Computed values

monoclinic ZrO2, complex formed by substitutional Hf on the Zr site and substitutional C on the O site (Hf_Zr–C_O), charge +1, spin 1/2, on the O site with 3 Zr at a mean 2.09 Å, about C1 symmetry, nucleus: O with 3 Zr at 2.13 to 2.29 Å and 1 Hf at 2.14 Å, 2.68 Å from the atom with the most spin by DD-PBE0 on HSE06 geometries → a_iso(¹⁷O) -6.13 MHz, ¹⁷O anisotropic hfi parameter (A∥ − a)/2 -2.01 MHz, e²qQ/h for ¹⁷O -0.84 MHz, spin density integrated over the atom's Voronoi cell 0.014 electrons
short-circuited Pt(111)/wurtzite Al0.67Sc0.33N(0001)/Pt(111) capacitor, 8 cation planes thick, ordered alloy with zigzag chains of the rarer cation, fcc Pt strained to fit the film, abrupt single-domain model, with Ru in place of the metal of the electrode's first plane at its top interface, polarized toward the top interface, planes counted from the interface that the polarization points away from by r2SCAN+rVV10 (remark: not checked against measurements) → local density of states at the Fermi energy in cation plane 1 0.020 per eV per cation, local density of states at the Fermi energy in cation plane 2 0.0033 per eV per cation, local density of states at the Fermi energy in cation plane 3 0.00038 per eV per cation, local density of states at the Fermi energy in cation plane 4 0.00012 per eV per cation, local density of states at the Fermi energy in cation plane 5 0.00016 per eV per cation, local density of states at the Fermi energy in cation plane 6 0.0015 per eV per cation
bare Ru(0001), band of the rock of CH3 bonded to three Ru (4 modes per cell) at the reacting site before the step AlMe2* → AlMe* + Me* (earlier: AlMe3 monomer dissociates at its bond to Me), 1.0 nm² cell by r2SCAN+rVV10 (remark: such values missed their lab check in r2SCAN+rVV10; one Me had left the Al atom beforehand, which the equation doesn't show; other bonds also changed, which the equation doesn't show) → intensity-weighted mean harmonic frequency 449 cm-1, harmonic frequency ω of the deuterated analog (D for H) 333 cm-1
near-interfacial V_O defect with one H atom added, a-HfO2 on a-Al2O3, 5.0 Å into the amorphous Al2O3 from interface 1 by DFT-HSE06 (remark: one site in one model; the defect moves or rebonds away from this site; an unsure charge correction; a lower structure may be missing; the passivant doesn't stay bonded at the defect; includes a wider rearrangement of the stack; its depth differs with its charge; not checked against measurements) → binding energy relative to interstitial H 4.6 Å into amorphous Al2O3, bound positive, Fermi level at the amorphous HfO2 valence band edge 0.16 eV, binding energy (positive if bound) relative to interstitial H 4.6 Å into the amorphous Al2O3, Fermi level at mid-gap of amorphous HfO2 0.16 eV